compound; system; theory; remark; result
chlorinated rutile TiO2(110), with 2.6 terminal Cl and 2.6 bridging Cl per nm²; "surface Ti atom (bonded to 5 O and Cl; 2.5 Å below the surface's top heavy atom; one of 7 alike)"; r²SCAN ΔSCF on r²SCAN+rVV10 geometries; "its lab check passed, but had no case like this; its calibration, in a metal, may not carry over; less sure for a transition metal in a compound"; EB(Ti 2p3/2) (E_vac = 0, calibrated to one experimental line) 464.18 eV
clean C54 TiSi2(001) surface; "surface Ti atom (bonded to 7 Si, and to O of the adsorbate; level with the adsorbate-free surface's top heavy atom) beside reacted O3 (split into 3 × O (on Si and Ti)), surface coverage 0.64 nm⁻²"; PBEsol ΔSCF on r²SCAN+rVV10 geometries; "its lab check passed, but had no case like this; the thin slab distorts; the surface is metastable, as it has a lower form; its calibration, in a metal, may not carry over; other products may be lower"; EB(Ti 2p3/2) (EF = 0, calibrated to one experimental line) 454.21 eV
clean (100)-oriented TiN surface; "surface Ti atom (bonded to 5 N, and to O of the adsorbate; 0.1 Å below the adsorbate-free surface's top heavy atom; one of 2 alike) beside intact adsorbed hexafluoroacetylacetone (enol), surface coverage 0.86 nm⁻²"; RPBE ΔSCF on r²SCAN+rVV10 geometries; "its lab check passed, but had no case like this; its calibration, in a metal, may not carry over; at best metastable, as a reacted form is lower"; EB(Ti 2p3/2) (EF = 0, calibrated to one experimental line) 454.98 eV